Simulation summary

TlFeBr3 (Pnma) was studied in r2SCAN+U+rVV10, where its calculated bandgap equals 2.83 eV.
Within r2SCAN+U, Cs$_{4}$K$_{2}$CuSi$_{2}$O$_{8}$ (#136) is found to have a calculated bandgap of 2.08 eV.
Within DFT-HSE06, CaGaF5 (P212121) is found to have a calculated bandgap of 8.44 eV.
YPd$_{4}$Ga$_{2}$ (#136) was studied in DFT-r2SCAN, where its calculated bandgap equals 0.00 eV.
Fr$_{2}$YInCl$_{6}$ (#225) was studied in r2SCAN+rVV10, where its calculated bandgap equals 3.38 eV.
RbCrSnSe$_{4}$ (#6) was studied in r2SCAN+rVV10, where its calculated bandgap equals 0.78 eV.
HfVFe (#38) was studied in DFT-r2SCAN, where its calculated bandgap equals 0.00 eV.
CeMnIrO6 (P-31c) was studied in DFT-HSE06, where its calculated bandgap equals 0.37 eV.
Within DFT-HSE06, Sm$_{3}$GaO$_{6}$ (#36) (remark: 4f levels left out) is found to have a calculated bandgap of 5.31 eV.
YInGa$_{2}$S$_{6}$ (#15) was studied in DFT-HSE06, where its calculated bandgap equals 2.36 eV.
Within DFT-HSE06, Bi$_{3}$In$_{3}$Se$_{8}$ (#166) is found to have a calculated bandgap of 0.00 eV.
Within DFT-HSE06, Ca$_{2}$Ir$_{2}$GeSi (#99) is found to have a calculated bandgap of 0.00 eV.
C$_{14}$H$_{20}$N$_{4}$S (#4) was studied in r2SCAN+rVV10, where its calculated bandgap equals 2.18 eV.
Within DFT-HSE06, Tl$_{6}$AtBr$_{5}$ (#12) is found to have a calculated bandgap of 2.52 eV.
Within DFT-r2SCAN, Mn$_{2}$Pd$_{3}$Au$_{2}$ (#12) is found to have a calculated bandgap of 0.00 eV.
Within DFT-HSE06, RbCoCrTe$_{3}$ (#11) is found to have a calculated bandgap of 0.00 eV.